First-principles data

Within RPBE, Al substituting for Co at the Σ5 (310)[001] symmetric tilt grain boundary in fluorite CoSi2 (1.12 solute atoms per nm²) (remark: not checked against measurements; a lower structure may exist) is found to have a minimum E_seg with respect to an equivalent bulk CoSi2 site (negative if bound) of -1.96 eV.